First-principles data

| formula | symmetry | case | method | remark | formation energy [eV] |
|---|---|---|---|---|---|
| HP3-SiS<sub>2</sub> | - | neutral Si-on-S antisite, supercell of 24 atoms, under silicon-rich conditions | r2SCAN | - | 2.72 |
| Al<sub>6</sub>NbTi | C2/m | neutral Ti-on-Al antisite (next to 8 Al, 3 Nb and 1 Ti), 24-atom simulation cell, with respect to the elemental phases | PET-MAD-S 1.6 (machine-learned potential) | - | 0.91 |
| Mg2CdZnO4 | Cm | neutral Zn vacancy (site 1 of 2), 32-atom cell, from the pure elements | PBE | - | 4.36 |
| α-CsCl | - | neutral O interstitial, supercell of 32 atoms, under cesium-rich conditions | PBE+D3(BJ) | doubtful: it includes the strain energy of another functional's geometry | 1.26 |
| ScNaNCl | R3m | neutral N monovacancy, 52-atom simulation cell, with respect to the elemental phases | SevenNet-0 (machine-learned potential) | - | 3.73 |
| Sn<sub>3</sub>Se<sub>2</sub>Te | Immm | neutral Sn monovacancy (site 2 of 2), 30-atom simulation cell, with respect to the elemental phases | rSCAN | doubtful: it includes the strain energy of another functional's geometry | 0.11 |
| InAgAu<sub>3</sub> | P3m1 | neutral Au monovacancy (next to 3 Ag, 6 Au and 2 In), 30-atom simulation cell, with respect to the elemental phases | PBE | - | 0.27 |
| BiSbTe<sub>3</sub> | C2/m | neutral Bi-on-Sb antisite, 30-atom simulation cell, with respect to the elemental phases | PBEsol+D3(BJ) | - | -0.25 |
| reidite (ZrSiO<sub>4</sub>) | - | neutral Zr monovacancy, 24-atom simulation cell, with respect to the elemental phases | PBEsol | doubtful | 17.04 |
| Zn<sub>2</sub>SSe | R3m | neutral Zn monovacancy (next to 3 S and 1 Se), 28-atom simulation cell, with respect to the elemental phases | SevenNet-0 (machine-learned potential) | - | 2.65 |
| 3C-SiC | - | neutral H interstitial, supercell of 54 atoms, under silicon-rich conditions | BLYP+D3(BJ) | doubtful: it includes the strain energy of another functional's geometry | 2.97 |
| Ta<sub>2</sub>TiGe<sub>2</sub>Si<sub>4</sub> | C2 | neutral Ta monovacancy, 27-atom simulation cell, with respect to the elemental phases | PBEsol | doubtful: it includes the strain energy of another functional's geometry | 3.64 |